Task: estimate the TPSS result for MgCd$_{2}$Zn$_{2}$Te$_{5}$ (No. 12).
Answer: density of states within about 0.2 eV of the Fermi level 0.359 states/eV per atom

Q: What does DFT-PBEsol give for VWC$_{2}$ (No. 25) (ε$_{biax}$ = -1.5% in the (001) plane)?
A: The density of states within about 0.2 eV of the Fermi level is 0.695 states/eV per atom, the mean Fermi velocity is 3.093 10⁵ m/s, the energy relative to the unstrained cell is 10.16 meV/atom and the mean in-plane stress, positive in tension is -11.52 GPa.

Task: estimate the SCAN result for Fe$_{4}$MgPb (No. 187) (pressurized to 10 GPa).
Answer: density of states within about 0.2 eV of the Fermi level 0.656 states/eV per atom, spin polarisation near the Fermi level -55.07 % and largest spin moment on one atom 2.748 μB

Task: estimate the DFT-PBEsol result for ScTa (No. 123).
Answer: density of states within about 0.2 eV of the Fermi level 1.299 states/eV per atom

Task: estimate the DFT-PBEsol result for Cd$_{4}$SSe$_{3}$ (No. 123) (remark: doubtful).
Answer: density of states within about 0.2 eV of the Fermi level 0.161 states/eV per atom

Task: estimate the DFT-PBEsol result for RuVO4 (Cmmm).
Answer: density of states within about 0.2 eV of the Fermi level 0.628 states/eV per atom

Task: estimate the WC result for cubic perovskite SrNbO$_{3}$ (No. 221) (uniaxial [110] strain of -1.5%, laterally clamped) (remark: doubtful).
Answer: density of states within about 0.2 eV of the Fermi level 0.242 states/eV per atom

Q: What does DFT (LDA) give for hcp zirconium (ε$_{biax}$ = -1.2% in the (0001) plane)?
A: The density of states within about 0.2 eV of the Fermi level is 1.064 states/eV per atom, the mean Fermi velocity is 3.404 10⁵ m/s, the energy relative to the unstrained cell is 2.583 meV/atom and the mean in-plane stress, positive in tension is -1.557 GPa.